1. a-HfO₂ slab with 6.7 surface OH per nm², reaction O-H* + Hf(NO3)4 → O-Hf(NO3)3* + HNO3 at a full inhibitor layer of aniline (bound by aniline + OH* → C6H6N* + H2O; 4.2 per nm²), less one molecule per cell,, 1.19 nm² cell: HSE06-D3(BJ)//r²SCAN+rVV10 (remark: not checked against measurements; one patch of a glass that a learned potential made) ΔE_r for non-interacting reactants going to non-interacting products -0.85 eV